DFT results

Sr3Al3NbSi2O14 (P321) by r2SCAN meta-GGA -> field gradient Vzz (Si) -2.38 ×10²¹ V/m², field gradient's asymmetry (Si) 0.00
MnScInBr6 (P312) by r²SCAN+U+rVV10 -> field gradient Vzz (Mn) -0.10 ×10²¹ V/m², field gradient's asymmetry (Mn) 0.00, quadrupole coupling size (Mn) 0.797 MHz, highest NQR line (Mn) 0.239 MHz, field gradient Vzz (Sc) -0.144 ×10²¹ V/m², field gradient's asymmetry (Sc) 0.00
Rb2NiI5 (I4mm) by r²SCAN+U+rVV10 -> field gradient Vzz (Rb) 0.30 ×10²¹ V/m², field gradient's asymmetry (Rb) 0.65, quadrupole coupling size (Rb) 0.971 MHz, highest NQR line (Rb) 0.519 MHz, field gradient Vzz (Ni) 7.51 ×10²¹ V/m², field gradient's asymmetry (Ni) 0.00
La4NiGa3 (Pmm2) by r2SCAN meta-GGA -> field gradient Vzz (Ni) -5.63 ×10²¹ V/m², field gradient's asymmetry (Ni) 0.91, quadrupole coupling size (Ni) 22.0 MHz, highest NQR line (Ni) 12.5 MHz
La3Pt8Al (R3m) by r2SCAN meta-GGA -> field gradient Vzz (Al) -1.85 ×10²¹ V/m², field gradient's asymmetry (Al) 0.00, quadrupole coupling size (Al) 6.56 MHz, highest NQR line (Al) 1.97 MHz
C13H15ClO (P-1) by r²SCAN+rVV10 -> field gradient Vzz (O) -17.6 ×10²¹ V/m², field gradient's asymmetry (O) 0.22, quadrupole coupling size (O) 10.9 MHz, highest NQR line (O) 3.24 MHz, field gradient Vzz (Cl) 34.7 ×10²¹ V/m², field gradient's asymmetry (Cl) 0.16
CoVO3 (P-1) by r²SCAN+U -> field gradient Vzz (Co) 9.23 ×10²¹ V/m², field gradient's asymmetry (Co) 0.38, quadrupole coupling size (Co) 93.7 MHz, highest NQR line (Co) 19.8 MHz, field gradient Vzz (V) 4.09 ×10²¹ V/m², field gradient's asymmetry (V) 0.52
Nb2Fe3Ga (P6_3/mmc) by r2SCAN meta-GGA -> field gradient Vzz (Nb) -1.02 ×10²¹ V/m², field gradient's asymmetry (Nb) 0.00, quadrupole coupling size (Nb) 7.90 MHz, highest NQR line (Nb) 1.32 MHz, field gradient Vzz (Fe) -4.45 ×10²¹ V/m², field gradient's asymmetry (Fe) 0.33